Hf4Se2TeS5 (Cm, no. 8) / rVV10 / modulus of rigidity (Hill average) 21.96 GPa / Hill Young's modulus EH 54.29 GPa / Poisson's ratio (Voigt–Reuss–Hill average) 0.236 / harmonic average of the effective mass of holes over crystal directions 0.332 m_0
Pd2Pt2Al (I4/mmm, no. 139) / PET-OMat-S (machine-learned potential) / modulus of rigidity (Hill average) 67.00 GPa / Hill Young's modulus EH 179.8 GPa / elastic constant C11 275.8 GPa / elastic constant C12 129.4 GPa / elastic constant C13 163.4 GPa / elastic constant C33 238.3 GPa